Simulation summary

Calculations on a freestanding anatase-phase (I41/amd) TiO₂ nanosheet with (100) faces and 8 cation layers (2×1 supercell, 4 NH₃ adsorbed on each surface per 72 Å² cell) with r2SCAN+rVV10 (remark: not checked against measurements) yield a surface stress component parallel to the 7.55 Å lattice vector (positive = tensile) of 1.18 N/m, a surface stress in the in-plane direction orthogonal to the 7.55 Å edge of the surface cell (positive values tensile) of 0.92 N/m and an abs. shear surface stress (along the 7.55 Å cell axis) of 0.00 N/m.